β polymorph of Si$_3$N$_4$ with 6.0 OH and 6.0 NH per nm² on its (0001) facet, recoil ejection of H from the surface, PKA: H with 1 H–O bond to the surface, depth from topmost atom: 0.07 Å, direction: outward normal, cell: 1.50 nm², temperature: 0 K by r2SCAN molecular dynamics (remark: not checked against measurements) => estimated outward kinetic energy of the ejected H atom after a recoil of 7.51 eV 0.34 eV
Si(100)-(2×1):H with one H per dimer Si atom, recoil ejection of H from the surface, kick 25° from the outward normal at a random open azimuth to the H atom, which has 1 H-Si bond to the surface and is outermost, 1.18 nm² cell at 0 K by r2SCAN molecular dynamics (remark: not checked against measurements) => estimated outward kinetic energy of the ejected H atom after a recoil of 3.866 eV 0.11 eV, estimated outward kinetic energy of the ejected H atom after a recoil of 4.145 eV 0.30 eV, estimated outward kinetic energy of the ejected H atom after a recoil of 5.748 eV 1.60 eV